Computed values

With RS-DDH, we obtain for YAuOS (space group #67) a calculated min. direct gap of 1.189 eV.